Computed values

According to PBEsol ΔSCF on r²SCAN+rVV10 geometries, a surface Pd atom (bonded to 9 Pd, and to C of the adsorbate; 0.2 Å above the adsorbate-free surface's top heavy atom; one of 5 alike) beside reacted Mo(CO)6 (split into C5MoO5 (on Pd) and CO (on Pd)) on adsorbate-free Pd(111) (0.95 nm⁻² coverage) (remark: its lab check passed, but had no case like this; other products may be lower) has a Pd 3d5/2 BE (vs. E_F, one-point calibration to experiment) of 335.55 eV and a Pd 3d5/2 binding energy shift relative to the substrate peak of 0.46 eV.